{"compound": "a Ge dangling bond (backed by two Si and one Ge) with added F near the interface of SiO2 on relaxed Si0.5Ge0.5(001)", "system": "0.9 Å into the Si0.5Ge0.5 from interface 1", "method": "HSE06", "remark": "one site in one model; the site was built around H, so may be tight; a lower structure may be missing; the passivant doesn't stay bonded at the defect; the defect moves or rebonds away from this site; not checked against measurements", "binding energy (positive if bound) relative to a free F atom (charge -1 before and after) [eV]": 3.60}
{"compound": "TaN", "space_group": "P-62m", "system": "Rh substitutional on Ta, most favorable crystallographically distinct site", "method": "optB86b-vdW on r²SCAN geometries", "remark": "not checked against measurements; may not be converged with the cell's size", "solution energy (against bulk Rh and bulk Ta) [eV]": 3.30}
{"compound": "wurtzite AlN", "system": "defect pair of a Hf substitutional on Al and a Ge substitutional on Al, charge -1, spin 1/2, about Cs symmetry, nucleus: N with 3 Al at 1.88 to 1.90 Å and 1 Ge at 2.00 Å, 4.11 Å from the atom with the most spin, mean of 2 alike", "method": "r²SCAN on HSE06 geometries", "quadrupole coupling eQVzz/h of ¹⁴N [MHz]": 1.44, "net spin on the atom (in its Voronoi cell) [electrons]": 0.031}
{"compound": "reaction AlH3(N(CH3)3)* → AlH2(N(CH3)3)* + H* on Al/Sc-terminated Al3Sc(111) precovered with 5.2 I per nm²", "system": "supercell area of 1.16 nm²", "method": "optB88-vdW//rev-vdW-DF2", "remark": "the same calculation in rev-vdW-DF2 missed its lab check on clean surfaces' barriers", "energy of the transition state relative to the gas-phase reactant [eV]": -1.04}
{"compound": "V_O with added N near the a-Al2O3/a-InGaZn4O7 interface", "system": "2.2 Å deep in a-InGaZn4O7, measured from interface 1", "method": "HISS", "remark": "one site in one model; a lower structure may be missing; the defect moves or rebonds away from this site; includes a wider rearrangement of the stack; not checked against measurements", "passivation reaction energy (negative if exothermic) exchanging atoms with N2 molecules (Fermi level at mid-gap of amorphous InGaZn4O7) [eV]": 1.31, "passivation reaction energy (negative if exothermic) from NH3, releasing 3/2 H2 (Fermi level at mid-gap of amorphous InGaZn4O7) [eV]": 2.54}
{"compound": "I loss from SiH2I2* to give SiH2I* and I* on the Si-terminated (111) facet of NiSi2 already carrying 7.8 Cl adatoms per nm²", "system": "supercell area of 1.15 nm²", "method": "harmonic transition-state theory on RPBE//rev-vdW-DF2", "remark": "the barrier may be too high, as the path starts above the reactants' lowest state; the surface itself rearranges; the layer rearranges into a higher form than its reference, and a lower one may exist", "log10 of the reaction probability per collision from the gas (300 °C, if the layer doesn't block it)": -44.0}
{"compound": "interstitial O near the interface of monoclinic HfO2(001) on amorphous SiO2", "system": "5.2 Å into the amorphous SiO2 from interface 2, bonded to 1 O + 2 Si at charge +1, bonded to 2 Si at charge -2, Fermi level at the VBM of monoclinic HfO2, against O2 molecules", "method": "HSE06", "remark": "one site in one model; not checked against measurements", "formation energy (charge +1) [eV]": 1.58, "formation energy (charge 0) [eV]": 1.37, "formation energy (charge -1) [eV]": 4.33}
{"compound": "orthorhombic Hf0.5Zr0.5O2(100) on amorphous SiO2", "system": "Si atom (bonded to 4 O at 1.58 to 1.69 Å; 2.6 Å from the defect's centre; 0.9 Å into the amorphous SiO2 from the interface) at an O vacancy (charge +2; 0.4 Å into the orthorhombic Hf0.5Zr0.5O2 from the interface) in a stack", "method": "HSE06 ΔSCF", "remark": "atoms' shifts narrowly missed their lab check; one small model of the interface; the alloy is an ordered stand-in; the frozen core made Si's shifts 12% too large in test molecules", "core-level Si 2p binding-energy shift (relative to the mean line inside the amorphous SiO2 without the defect) [eV]": 0.73}
{"compound": "In-Zn-O in the amorphous phase (In:Zn at. ratio 1:2)", "system": "O atom (bonded to 1 In and 3 Zn; 3.04 Å from the defect) at an O vacancy holding one H (charge -1; as H on metal; the missing O was bonded to 4 Zn; nearest metals Zn at 1.6 Å, Zn at 1.6 Å, Zn at 1.8 Å, Zn at 2.1 Å and Zn at 3.3 Å)", "method": "HSE06 on r²SCAN geometries", "remark": "such values missed their lab check; a learned potential made the glass; it may ionize in a larger cell; metals trap two of the electrons, and in HSE06 such forms are almost never as stable as charge +1", "quadrupole coupling C_Q of ¹⁷O [MHz]": 1.86}
{"compound": "c-BN", "system": "defect pair of the N vacancy and a Be substitutional on B, charge -1, spin 1/2, about Cs symmetry, nucleus: Be with 3 N at 1.67 to 1.70 Å, part of the defect, 2.48 Å from the atom with the most spin", "method": "PBEsol on HSE06 geometries", "isotropic ⁹Be hyperfine coupling a [MHz]": 1.34, "axial ⁹Be hyperfine coupling b (A∥ = a + 2b) [MHz]": -0.89, "quadrupole coupling eQVzz/h of ⁹Be [MHz]": 0.78, "net spin on the atom (in its Voronoi cell) [electrons]": 0.039}
{"compound": "an adatom of N on free-standing monolayer 1T-PtS2", "method": "rev-vdW-DF2", "most stable charge with Fermi level in mid gap [e]": 0.00}
{"compound": "C", "space_group": "Fd-3m", "system": "Mg on C's site next to O on C's site, charge -1, spin 1/2, about Cs symmetry", "method": "DD-PBE0 on HSE06 geometries", "net spin on all the C atoms [electrons]": 0.90, "net spin on all the Mg atoms [electrons]": 0.01, "net spin on all the O atoms [electrons]": 0.09}
{"compound": "In-Ga-O in the amorphous phase (In:Ga at. ratio 3:1)", "system": "O atom (bonded to 2 In and 1 Ga; 3.99 Å from the defect) at interstitial H (charge +1; as a hydroxyl; nearest metals In at 2.4 Å, In at 2.4 Å, In at 2.8 Å, In at 2.9 Å and In at 2.9 Å)", "method": "HSE06 on r²SCAN geometries", "remark": "such values missed their lab check; a learned potential made the glass; the sign means little, as η is near 1", "quadrupole coupling C_Q of ¹⁷O [MHz]": 4.12}
{"compound": "the reaction Zn(C2H5)(acac)* → Zn(C2H5)* + acac* on Pt(111)", "system": "acac: acetylacetonate", "method": "rev-vdW-DF2", "remark": "this method missed its lab check; a bond is so stretched that an adsorbate may be little more than its pieces; a pose with a barely broken bond is lower", "activation barrier from the adsorbed reactant [eV]": 0.63}
{"compound": "In2O3 in the amorphous state", "system": "quenched, defect-free, sample ID 7", "method": "r²SCAN ΔSCF", "remark": "such values missed their lab check; a learned potential made the glass", "change in the mean binding-energy difference O 1s less In 3d (relative to crystalline In2O3) [eV]": -0.15}
{"compound": "amorphous In-Zn oxide (In:Zn = 2:1)", "system": "O atom (bonded to 4 In; 2.80 Å from the defect) at an O vacancy holding one H (charge +1; as H on metal; the missing O was bonded to 3 In; nearest metals In at 1.7 Å, In at 2.0 Å, In at 3.3 Å, Zn at 3.5 Å and In at 3.6 Å)", "method": "r2SCAN", "remark": "such values missed their lab check; a learned potential made the glass; includes a lasting rearrangement of the glass", "quadrupole coupling C_Q of ¹⁷O [MHz]": 2.31, "field-gradient asymmetry η": 0.22}
{"compound": "As2Se3 in the amorphous state", "system": "reaction Se-Se + H2O → Se-OH + H-Se of one molecule with one Se-Se bond, minimum over the sampled bonds of this type", "method": "rev-vdW-DF2 on r²SCAN+rVV10 geometries", "remark": "the same calculation in r2SCAN+rVV10 missed its lab check on reaction energies; a learned potential made the glass", "reaction energy (from the free gas and the empty glass, negative if favourable) [eV]": 0.87}
{"compound": "substitutional Al on an Ga site with added F near the amorphous HfO2/amorphous InGaZnO4 interface", "system": "1.0 Å deep in a-InGaZnO4, measured from interface 1", "method": "HSE06", "remark": "one site in one model", "net spin moment (charge state -1) [μB]": 0.00}
{"compound": "amorphous In-Ga-Zn oxide (In:Ga:Zn = 2:1:1)", "system": "Ga atom (neighbours O at 1.84, 1.89 and 1.95 Å; nearest metal In at 2.97 Å; 1.75 Å from the defect) with the most spin in its sphere at an O vacancy with one H 2.0 Å away (charge 0; as H on metal; the missing O was bonded to 1 In, 1 Ga and 1 Zn; the metals nearest to the vacant site are Ga at 1.7 Å, In at 2.3 Å, Zn at 2.6 Å, Zn at 2.9 Å and Ga at 3.4 Å)", "method": "HSE06 on r²SCAN geometries", "remark": "not checked against measurements; a learned potential made the glass; this method's Ga and In couplings were 30 to 70% too small in two measured radicals; the isotropic part lacks core polarization; this form is never the stable one in HSE06", "isotropic ⁶⁹Ga hyperfine coupling [MHz]": 2593, "principal ⁶⁹Ga hyperfine value (smallest in size) [MHz]": 2515, "principal ⁶⁹Ga hyperfine value (middle in size) [MHz]": 2517, "principal ⁶⁹Ga hyperfine value (largest in size) [MHz]": 2746}
{"compound": "amorphous Ga-Zn oxide (Ga:Zn = 1:1)", "system": "O atom (bonded to 2 Ga and 2 Zn; 2.86 Å from the defect) at an O vacancy holding two H (charge +2; as one H on metal and a hydroxyl; the missing O was bonded to 1 Ga and 2 Zn; nearest metals Ga at 1.7 Å, Zn at 2.1 Å, Zn at 2.1 Å, Zn at 2.9 Å and Zn at 3.8 Å)", "method": "HSE06 on r²SCAN geometries", "remark": "such values missed their lab check; a learned potential made the glass", "quadrupole coupling C_Q of ¹⁷O [MHz]": 3.30}
{"compound": "interstitial-type O defect near the interface of a monoclinic ZrO2(001) layer on non-crystalline SiO2", "system": "2.4 Å into the monoclinic ZrO2 from interface 1, bonded to 1 O at charge +2, bonded to 1 Si + 1 Zr at charge -2", "method": "HSE06", "remark": "one site in one model; the defect moves or rebonds away from this site; its depth differs with its charge", "net spin moment (charge state +2) [μB]": 2, "length of the O atom's shortest bond, to O (charge state +2) [Å]": 1.191, "intrinsic atomic orbital (IAO) charge of the O atom (charge state +2) [e]": 0.02, "largest Hirshfeld spin of one atom, on O (charge state +2) [μB]": 0.99}
{"compound": "C3≡Si• dangling bond near the SiO2/4H-SiC(1-100) interface", "system": "0.2 Å into the 4H-SiC from interface 1, total charge 0, reaction: Si• + HF → Si-F + H", "method": "HSE06", "remark": "one path at one site in one model; the released atom ends up bonded, not free; a higher saddle may be missing; not checked against measurements", "energy of the transition state relative to the neutral dangling bond alone and HF in the gas [eV]": 0.60}
{"compound": "In-Ga-O in the amorphous phase (In:Ga at. ratio 1:5)", "system": "Ga atom (bonded to 5 O at 1.88 to 1.98 Å), quenched, defect-free, sample ID 5", "method": "LAK on r²SCAN geometries", "remark": "such values missed their lab check; a learned potential made the glass", "quadrupole coupling C_Q of ⁷¹Ga [MHz]": 22.7}
{"compound": "adsorbate-free Ge(001)-(2×1)", "system": "reaction Si2H6(g) → Si2H5* + H* (dissociative adsorption; Si2H5 goes to the Ge atom and H to the B atom) at the two atoms of one dimer (bare Ge and bare B), 2.56 nm² supercell", "method": "transition-state theory on HSE06-D3(BJ)//r²SCAN+rVV10", "remark": "r2SCAN+rVV10 missed its lab check on barriers; a barrierless path may exist; one fragment hasn't reached its own site", "log10 of the rate constant of crossing the barrier in s⁻¹ (from the adsorbed state, 300 °C)": 11.1, "log10 of the rate constant of crossing the barrier in s⁻¹ (from the adsorbed state, 400 °C)": 11.4, "log10 of the rate constant of crossing the barrier in s⁻¹ (from the adsorbed state, 500 °C)": 11.6}
{"compound": "neutral Si–N hydrolysis of Si(NH2)3-NH2 (Si3N4 cluster model) in water", "system": "+6 explicit H2O, pure H2O, associative", "method": "LC-ωPBE-D3(BJ)/SMD//B3LYP-D4", "remark": "this method missed its lab check; the change with temperature is unreliable; ωB97M-V's Si-N barriers are far below those from measured etch rates", "log10 of the Eyring rate per bond in s⁻¹ (80 °C, in pure water)": 2.1, "log10 of the Eyring rate per bond in s⁻¹ (160 °C, in pure water)": 2.5}
{"compound": "heavily tellurium-doped AlSb (F-43m, 1.1×10²¹ dopant atoms/cm³ on 6.25% of the antimony sites)", "system": "ordered neutral dopants, r2SCAN+rVV10 lattice parameters of the pristine host, spin-orbit coupling neglected", "method": "TASK on r²SCAN geometries", "remark": "the same calculation in HSE06 missed its lab check", "optical effective mass (undoped host with as many electrons in rigid bands) [m_e]": 0.425, "unscreened plasma energy (undoped host with as many electrons in rigid bands) [eV]": 1.86}
{"compound": "AlSb", "space_group": "F-43m", "system": "Cu substituting for Al at the Sb core of a 30° Shockley partial, Burgers vector 1/6⟨112⟩, line along ⟨110⟩, glide plane (111), core structure: glide set, with its core atoms paired along the line, one defect per 17.5 Å of line", "method": "r2SCAN", "distance from Cu to its nearest atom (at the core, charge -2) [Å]": 2.57, "Löwdin charge of Cu (at the core, charge -2) [e]": 0.65, "distance of its best site from the core's centre (charge -2) [Å]": 2.1, "excess Voronoi volume of its best site in the clean core (charge -2) [%]": 7.0}
{"compound": "α-cristobalite SiO2(101) with 2.4 OSiMe3 and 2.4 OH per nm²", "system": "C atom (in a molecule with no bond to the surface; bonded to 2 H, C and Zn; one of 2 alike) of intact adsorbed ZnEt2, coverage 0.61 per nm²", "method": "r²SCAN on r²SCAN+rVV10 geometries", "remark": "one of several forms of this termination", "Bader charge of C (ground state) [e]": -0.29, "Bader charge of C (with the core hole, counting its charge) [e]": -1.14, "adsorbate's gain of Bader electrons with the core hole (which overstates the charge transfer)": 0.10, "range of the initial-state C 1s shifts over the like atoms (highest less lowest) [eV]": 0.12}
{"compound": "H-terminated Ge(110) (one H per surface Ge atom)", "system": "etch step (*Ge)(*GeH)GeCl2 + HCl(g) → (*Ge)GeCl3 + *GeH2 (HCl breaking the Ge-Ge chain bond; once the site has reacted with 1 HCl), cell area 1.36 nm²", "method": "HSE06-D3(BJ)//r²SCAN+rVV10", "remark": "not checked against measurements; other bonds change too", "reaction energy (from the separated reactants to the product) [eV]": 0.21}
{"compound": "adsorbed SiBr2CH3 splitting into adsorbed CH3 and SiBr2 on tetragonal MoSi2(110) with Mo/Si termination", "method": "rev-vdW-DF2", "C-Si distance in the transition state (breaking bond) [Å]": 2.40, "magnitude of the transition state's imaginary frequency (rigid slab) [cm-1]": 148, "net Bader charge on the adsorbate in the transition state [e]": -0.66, "zero-point correction to the forward barrier [eV]": -0.06}
{"compound": "amorphous Si3N4 with NH2 and NH surface densities of 4.3 and 4.3 nm⁻²", "system": "etch step (*N)2(*NH)SiF + HF(g) + NH3(g) → (*N)2SiF2 + *NH2 + NH3(g) (HF breaking the Si-N back bond (to *NH), with NH3 as the proton's relay), reacting Si: initial d(Si-F) = 1.61 Å, d(Si-N) = 1.70, 1.78, 1.82 Å, 1.70 Å bond broken, 1.16 nm² supercell", "method": "HSE06-D3(BJ)//r²SCAN+rVV10", "remark": "one patch of a glass that a learned potential made; one site of one small amorphous model; the surface is metastable, as it has a lower form", "calculated gap of the thin slab with its surface states (before the step) [eV]": 4.55, "highest occupied level of the slab (before the step, relative to vacuum) [eV]": -5.40, "lowest unoccupied level of the slab (before the step, relative to vacuum) [eV]": -0.85}
{"compound": "amorphous indium gallium zinc oxide with an atomic ratio of In:Ga:Zn = 3:1:2", "system": "O atom (bonded to 3 In; 2.47 Å from the defect) at an O vacancy (charge 0; the missing O was bonded to 3 In and 1 Ga; nearest metals In at 1.5 Å, Ga at 1.8 Å, In at 2.3 Å, In at 2.4 Å and Zn at 3.0 Å)", "method": "LAK on r²SCAN geometries", "remark": "such values missed their lab check; a learned potential made the glass; it may ionize in a larger cell", "quadrupole coupling C_Q of ¹⁷O [MHz]": 3.66}